non-crystalline GeSe, reaction Ge-Ge + H2 → Ge-H + H-Ge of one molecule with one Ge-Ge bond, selected typical bond: 2.55 Å, target Ge coordination: 2 Se and 2 Ge, leaving Ge coordination: 3 Se and 1 Ge, angles to the bond at the leaving atom: 105°, 115°, 132° | rev-vdW-DF2 on r²SCAN+rVV10 geometries (remark: not checked against measurements; a learned potential made the glass; includes a lasting rearrangement of the glass) | energy of the pre-reaction complex relative to the gas-phase molecule and the bare glass 0.50 eV
hydrogenated amorphous silicon, with 10% H (modelled as H12Si108), reaction Si-H + NH3 → Si-NH2 + H2 of one molecule with one Si-H bond, at one 1.5 Å bond picked as typical, with the attacked Si bonded to H at 1.50, Si at 2.35, Si at 2.36 and Si at 2.36 Å, and the leaving H to 1 Si | PBE0-D3(BJ) on r²SCAN+rVV10 geometries (remark: not checked against measurements; a learned potential made the glass; some cells of the glass have a lower form) | energy of the pre-reaction complex relative to the gas-phase molecule and the bare glass 0.99 eV
non-crystalline Ta$_3$N$_5$, reaction Ta-N + NH3 → Ta-NH2 + H-N of one molecule with one Ta-N bond, at one representative 2.06 Å Ta–N bond, attacked Ta coordinated by 5 N, leaving N by 4 Ta at 100°, 112° and 134° to that bond | r²SCAN+rVV10 (remark: not checked against measurements; a learned potential made the glass; other bonds change too; the search is unsure in glasses with a metal) | energy of the pre-reaction complex relative to the gas-phase molecule and the bare glass 0.66 eV
non-crystalline TiSi$_2$O$_6$, reaction Ti-O + NH3 → Ti-NH2 + H-O of one molecule with one Ti-O bond, attack on Ti bonded to 5 O, cleaving one typical 1.93 Å bond to O that links 3 Ti, at 92° and 128° to that bond | rev-vdW-DF2 on r²SCAN+rVV10 geometries (remark: not checked against measurements; a learned potential made the glass; other bonds change too; the search is unsure in glasses with a metal) | energy of the pre-reaction complex relative to the gas-phase molecule and the bare glass -1.05 eV
phosphosilicate glass with one P to eight Si (modelled as Si32P4O74), reaction P-O + H2S → P-SH + H-O of one molecule with one P-O bond, at one 1.59 Å bond picked for a low transition state and for a low product, with the attacked P bonded to 4 O, and the leaving O to 1 P and 1 Si at an angle of 136° to the bond | PBE0-D3(BJ) on r²SCAN+rVV10 geometries (remark: not checked against measurements; the glass is a bond-switching model) | energy of the pre-reaction complex relative to the gas-phase molecule and the bare glass -0.35 eV
amorphous WO3, reaction W-O + NH3 → W-NH2 + H-O of one molecule with one W-O bond, at one 1.7 Å bond picked as typical, with the attacked W bonded to 5 O, and the leaving O to 1 W | PBE0-D3(BJ) on r²SCAN+rVV10 geometries (remark: not checked against measurements; a learned potential made the glass; its cells are open ones, with large voids; the search is unsure in glasses with a metal) | energy of the pre-reaction complex relative to the gas-phase molecule and the bare glass -1.25 eV
amorphous ZnSnO3, reaction Zn-O + H2O → Zn-OH + H-O of one molecule with one Zn-O bond, at one 1.99 Å bond picked as typical, with the attacked Zn bonded to 4 O, and the leaving O to 4 Zn at angles of 90°, 109° and 113° to the bond | rev-vdW-DF2 on r²SCAN+rVV10 geometries (remark: not checked against measurements; a learned potential made the glass; other bonds change too; the search is unsure in glasses with a metal; the energy may include a settling of the glass) | energy of the pre-reaction complex relative to the gas-phase molecule and the bare glass -0.05 eV
amorphous SiBCN network in which 8% of the atoms are hydrogen (simulation cell Si$_{28}$B$_{24}$N$_{54}$C$_8$H$_{10}$), reaction Si-C + CH3OH → Si-OCH3 + H-C of one molecule with one Si-C bond, at a typical Si–C linkage of 1.9 Å, target Si bonded to 3 N and 1 C, leaving C to 2 B and 2 Si, with Si–C–X angles of 99°, 107° and 119° | rev-vdW-DF2 on r²SCAN+rVV10 geometries (remark: not checked against measurements; the glass is a bond-switching model; other bonds change too; this glass's gap and easiest reactions may be those of defects) | energy of the pre-reaction complex relative to the gas-phase molecule and the bare glass -1.08 eV
borophosphosilicate glass (BPSG) with 3 B and 2 P atoms per 14 Si atoms (Si$_{28}$B$_6$P$_4$O$_{75}$ cell), reaction Si-O + HCl → Si-Cl + H-O of one molecule with one Si-O bond, single reaction site picked for a low TS: breaking bond 1.61 Å, first shell of attacked Si 4 O, first shell of leaving O 2 Si, angle at leaving atom 140° | PBE0-D3(BJ) on r²SCAN+rVV10 geometries (remark: not checked against measurements; the glass is a bond-switching model) | energy of the pre-reaction complex relative to the gas-phase molecule and the bare glass 0.08 eV
non-crystalline LaAlO$_3$, reaction Al-O + H2O → Al-OH + H-O of one molecule with one Al-O bond, at a representative 1.75 Å Al–O bond, attacked Al coordinated by 4 O, leaving O by 2 Al and 2 La at 85°, 121° and 126° to the bond | PBE0-D3(BJ) on r²SCAN+rVV10 geometries (remark: not checked against measurements; a learned potential made the glass; other bonds change too; the search is unsure in glasses with a metal) | energy of the pre-reaction complex relative to the gas-phase molecule and the bare glass 0.42 eV
low-density amorphous form of SiO$_2$, reaction Si-O + HCl → Si-Cl + H-O of one molecule with one Si-O bond, one representative site, d(Si–O) = 1.63 Å, ∠Si–O–Si = 127°, attacked Si bound to 4 O, leaving O to 2 Si | r²SCAN+rVV10 (remark: not checked against measurements; the glass is a bond-switching model) | energy of the pre-reaction complex relative to the gas-phase molecule and the bare glass -0.41 eV
non-crystalline CaMgSi$_2$O$_6$, reaction Ca-O + HF → Ca-F + H-O of one molecule with one Ca-O bond, one representative 2.36 Å Ca–O bond, attacked Ca bonded to 6 O, leaving O bonded to 1 Si, 1 Mg and 1 Ca at 104° and 129° to the bond | rev-vdW-DF2 on r²SCAN+rVV10 geometries (remark: not checked against measurements; a learned potential made the glass; other bonds change too; the search is unsure in glasses with a metal) | energy of the pre-reaction complex relative to the gas-phase molecule and the bare glass -0.50 eV
non-crystalline La$_2$Si$_2$O$_7$, reaction La-O + CH3OH → La-OCH3 + H-O of one molecule with one La-O bond, single site chosen for a low-energy TS and product: bond length 2.16 Å, La under attack bound to 6 O, departing O bound to 3 La with angles of 127° and 138° to that bond | r²SCAN+rVV10 (remark: not checked against measurements; a learned potential made the glass; other bonds change too; the search is unsure in glasses with a metal; the starting state may be no true minimum) | energy of the pre-reaction complex relative to the gas-phase molecule and the bare glass -1.10 eV
non-crystalline As$_2$Se$_3$, reaction As-Se + HCl → As-Cl + H-Se of one molecule with one As-Se bond, one representative site, d(As–Se) = 2.42 Å, ∠As–Se–As = 100°, attacked As bound to 3 Se, leaving Se to 2 As | PBE0-D3(BJ) on r²SCAN+rVV10 geometries (remark: not checked against measurements; a learned potential made the glass) | energy of the pre-reaction complex relative to the gas-phase molecule and the bare glass 0.66 eV
amorphous C$_{96}$H$_{54}$ (a-C:H, [H] = 36 at.%), reaction C=C + HCl → C(Cl)-CH of one molecule with one C=C bond, for one 1.32 Å C=C bond taken as typical, the attacked C having 3 C neighbours and the other double-bonded C having 3 C neighbours at 116°, 126° to the bond axis | rev-vdW-DF2 on r²SCAN+rVV10 geometries (remark: not checked against measurements; the glass is a bond-switching model) | energy of the pre-reaction complex relative to the gas-phase molecule and the bare glass -0.41 eV
BSG oxide with a 4:15 B-to-Si atomic ratio (simulation cell Si$_{30}$B$_8$O$_{72}$), reaction B-O + H2 → B-H + H-O of one molecule with one B-O bond, one reaction site chosen for a low transition state: 1.37 Å bond, attacked B 3-fold coordinated by O, leaving O linked to 1 B and 1 Si at 124° from the bond | PBE0-D3(BJ) on r²SCAN+rVV10 geometries (remark: not checked against measurements; the glass is a bond-switching model) | energy of the pre-reaction complex relative to the gas-phase molecule and the bare glass -0.08 eV
non-crystalline Zr$_2$Al$_2$O$_7$, reaction Zr-O + NH3 → Zr-NH2 + H-O of one molecule with one Zr-O bond, one representative bond of length 2.02 Å between the attacked Zr (bound to 7 O) and the departing O (bound to 1 Al and 2 Zr, at 106° and 121° to the bond) | r²SCAN+rVV10 (remark: not checked against measurements; a learned potential made the glass; other bonds change too; the search is unsure in glasses with a metal; includes a lasting rearrangement of the glass) | energy of the pre-reaction complex relative to the gas-phase molecule and the bare glass 2.87 eV
hydrogenated amorphous silicon carbonitride (a-SiCN:H, 21 at.% H, Si$_{46}$N$_{32}$C$_{26}$H$_{28}$ cell), reaction Si-N + HCl → Si-Cl + H-N of one molecule with one Si-N bond, for one typical Si–N bond of length 1.73 Å, Si bound to 2 N and 2 C, departing N bound to 3 Si, Si–N–Si angles of 121° and 122° to this bond | rev-vdW-DF2 on r²SCAN+rVV10 geometries (remark: not checked against measurements; the glass is a bond-switching model; this glass's gap and easiest reactions may be those of defects) | energy of the pre-reaction complex relative to the gas-phase molecule and the bare glass 1.09 eV
non-crystalline Si$_4$O$_5$N$_2$, reaction Si-O + H2 → Si-H + H-O of one molecule with one Si-O bond, single reaction site chosen for low E$_{TS}$ and low E$_{product}$, 1.65 Å bond, first shell of attacked Si: 2 O and 2 N, of leaving O: 2 Si, θ(Si–O–Si) = 91° | r²SCAN on r²SCAN+rVV10 geometries (remark: not checked against measurements; a learned potential made the glass) | energy of the pre-reaction complex relative to the gas-phase molecule and the bare glass 0.63 eV
non-crystalline GeS$_2$, reaction Ge-S + HCl → Ge-Cl + H-S of one molecule with one Ge-S bond, one representative site, d(Ge–S) = 2.21 Å, ∠Ge–S–Ge = 98°, attacked Ge bound to 4 S, leaving S to 2 Ge | rev-vdW-DF2 on r²SCAN+rVV10 geometries (remark: not checked against measurements; a learned potential made the glass) | energy of the pre-reaction complex relative to the gas-phase molecule and the bare glass 0.22 eV
organosilicate glass (SiCOH) with CH3/Si = 1/3 (Si$_{30}$C$_{10}$O$_{55}$H$_{30}$ model), reaction Si-O + CH3OH → Si-OCH3 + H-O of one molecule with one Si-O bond, single reaction site picked for a low TS: breaking bond 1.62 Å, first shell of attacked Si 4 O, first shell of leaving O 2 Si, angle at leaving atom 122° | r²SCAN on r²SCAN+rVV10 geometries (remark: not checked against measurements; the glass is a bond-switching model) | energy of the pre-reaction complex relative to the gas-phase molecule and the bare glass -0.33 eV
silicon-rich a-SiN:H ([H] = 13 at.%, cell composition Si$_{52}$N$_{56}$H$_{16}$), reaction Si-Si + H2 → Si-H + H-Si of one molecule with one Si-Si bond, at one 2.37 Å bond picked as typical, with the attacked Si bonded to 2 N and 2 Si, and the leaving Si to 1 H, 2 N and 1 Si at angles of 100°, 114° and 119° to the bond | r²SCAN+rVV10 (remark: not checked against measurements; the glass is a bond-switching model) | energy of the pre-reaction complex relative to the gas-phase molecule and the bare glass -0.11 eV
amorphous Y2Si2O7, reaction Si-O + NH3 → Si-NH2 + H-O of one molecule with one Si-O bond, at one 1.64 Å bond picked as typical, with the attacked Si bonded to 4 O, and the leaving O to 1 Si and 2 Y at angles of 121° and 128° to the bond | rev-vdW-DF2 on r²SCAN+rVV10 geometries (remark: not checked against measurements; a learned potential made the glass; other bonds change too; the search is unsure in glasses with a metal) | energy of the pre-reaction complex relative to the gas-phase molecule and the bare glass 0.21 eV
x = 1.75 composition of a-SiOₓ modeled by Si$_{40}$O$_{70}$, reaction Si-Si + HCl → Si-Cl + H-Si of one molecule with one Si-Si bond, selected typical bond: 2.34 Å, target Si coordination: 3 O and 1 Si, leaving Si coordination: 3 O and 1 Si, angles to the bond at the leaving atom: 102°, 115°, 120° | r²SCAN+rVV10 (remark: not checked against measurements; the glass is a bond-switching model) | energy of the pre-reaction complex relative to the gas-phase molecule and the bare glass -0.24 eV